HSE06 hybrid DFT predicts that Sn replacing Te in B8 magnesium telluride (site fraction 1/36) (remark: doubtful: the cell isn't fully relaxed) has a ΔE_sub of 3.55 eV. GGA-PBEsol predicts that As replacing Sb in tetragonal Sc4Ge2Sb (I-42d) (site fraction 1/4) has a ΔE_sub of -0.77 eV. r2SCAN+D3(BJ) gives In substituting for Ge in Hf2PdGe2 (P4/mbm) (1 in 12) a ΔE_sub of 1.50 eV. GGA-PBEsol predicts that Nb replacing vanadium (site 2 of 3) in rhombohedral V3RuNi3Si5 (R3m) (site fraction 1/9) has a ΔE_sub of -0.09 eV.